Mg2Ti2CO3 (space group R-3m) | phonons alone in r²SCAN, at 300 K | mean free path of electrons at 300 K in r2SCAN 5.0 nm